Computed values

NdScTe6 [C2/m]; r²SCAN+rVV10, from the optical spectrum; plasma energy of the free electrons 5.90 eV
CsGe4Si2Te6Ti6 [Fmmm]; r2SCAN; formation energy -0.71 eV per atom